Calculated properties

formula & system & method & remark & result \\
\hline
Al(N(CH3)2)(acac) adsorbed on Al-terminated θ-CuAl2(001) & acac: acetylacetonate & rev-vdW-DF2 & - & ΔΦ$_{ads}$ at an area of 1.83 nm² per adsorbate -0.33 eV; ω$_{max}$ of the adsorbate (harmonic) 3045 1/cm \\
SiMe4 adsorbed on bare Ti(0001) & non-dissociative adsorption, θ = 0.84 nm⁻² & r²SCAN+rVV10 & the slab's magnetism is unchecked; the slab's magnetism is probably much exaggerated & ΔWF on adsorption -0.53 eV; absolute Hirshfeld spin moment of the adsorbate 0.39 μ_B \\
atomic Al adsorbed on Al/Sc-terminated Al3Sc(111) precovered with 9.5 C per nm² & 1.16 nm² cell & rev-vdW-DF2 & the surface itself rearranges; the layer rearranges into a lower form than its reference; may include a further rebuilding of the surface & adsorption-induced work function shift Δφ 0.05 eV; ω$_{max}$ of the adsorbate (harmonic) 235 1/cm \\